Computed values

RuNi intermetallic (#123), (110) surface, 10.9-Å-thick slab; PBEsol; work function 5.01 eV
NiCu intermetallic (#12), (110) surface, 9.5-Å-thick slab; PBEsol; work function 4.55 eV
(110) L10 NiPt surface (#123), 17.1-Å-thick slab; vdW-DF-cx; work function 5.14 eV
LiRh2As (Fm-3m), (110) surface, 6.2 Å film; r2SCAN; work function 3.80 eV
PtAuSn8 intermetallic (#21), (010) surface, 17.6-Å-thick slab; PBE; work function 4.02 eV
SrAgNiAs2 (I-4m2), (100) surface, 8.5 Å film; PBEsol; work function 3.85 eV
4H-Cu (P63/mmc), (10-10) surface, 8.9 Å film; LDA; work function 5.02 eV [observed: Cu (phase not stated): work function = 4.59 eV (one particular crystal face)]
CoPt intermetallic, (11-20)-oriented film, parent-cubic {110} orientation, thickness of about 8 Å, with replacement of the outermost cobalt by nickel; LDA; work function 5.30 eV
Pt3Se4Te2 (C2/m), (010) surface, 3.9 Å film; LDA; work function 5.48 eV
HfZr3N4 (hafnium zirconium nitride) (#44), (100) surface, 7.9-Å-thick slab; PBEsol; work function 3.81 eV
(100) CoGeIrSi surface (#4), 9.4-Å-thick slab; r2SCAN; work function 4.64 eV
MoSe2 (molybdenum selenide) (#11), freestanding sheet, 4L; r2SCAN+D3(BJ); work function 5.35 eV [observed: MoSe2 (phase not stated): work function = 4.3 eV (monolayer, 298 K, n-type, transferred onto graphene on SiC, Kelvin probe microscopy)]
BaSi2 (barium silicide) (#191), (11-20) surface, 16.4-Å-thick slab; PBEsol; work function 3.13 eV
PtNi2 intermetallic (#164), (10-11) surface, 8.5-Å-thick slab; PBEsol; work function 5.16 eV
Ag2In5 (C2/m), (001) surface, 21.3 Å film; r2SCAN; work function 4.04 eV
TaV4 (C2/m), (110) surface, 12.2 Å film; PBE; work function 4.22 eV
TaPbS2 (tantalum lead sulfide) (#194), (11-20) surface, 6.6-Å-thick slab; LDA; work function 4.35 eV
(001) Co surface (#225), 6.9-Å-thick slab; revPBE; work function 4.13 eV [observed: Co (fcc, Fm-3m): work function = 5 eV]
WMo intermetallic (#65), (010) surface, 9.0-Å-thick slab; LDA; work function 5.02 eV
PtPdTe4 (P21/c), (001) surface, 9.9 Å film; r2SCAN; work function 4.55 eV
(110) fcc Hf surface, 4.7-Å-thick slab; PBEsol; work function 3.52 eV [observed: Hf (P63/mmc): work function = 3.53 eV (Richardson plot, bulk metal, thermionic emission)]
CuAs2 (copper arsenide) (#58), (100) surface, 11.9-Å-thick slab; PBE; work function 4.34 eV
Ca2AgSi, (010) film, about 8 Å thick (on the ordered crystal's own axes), with Hg for the outermost Ag; PBE; work function 2.97 eV
Ni2GaAl2 intermetallic (#156), (11-20) surface, 8.0-Å-thick slab; PBE; work function 4.69 eV